compound, space group, method, average volume of lanthanum atoms by Bader partitioning [Å^3], average volume of copper atoms by Bader partitioning [Å^3], average volume of zinc atoms by Bader partitioning [Å^3], average volume of gallium atoms by Bader partitioning [Å^3]
Ga4Zn3CuLa2, "P-4m2, tetragonal", r2SCAN, 22.7, 16.8, 17.3, 19.5